## Cd diffusion within the Σ5 symmetric tilt grain boundary with (210) boundary plane and [001] tilt axis in fcc Cu
DFT-r2SCAN results
remark: this method missed its lab check; may depend on the cell's width
migration activation energy E$_{m}$ of interstitial(cy) Cd parallel to [001]: 1.29 eV
migration activation energy E$_{m}$ of interstitial(cy) Cd parallel to [1-20]: 1.29 eV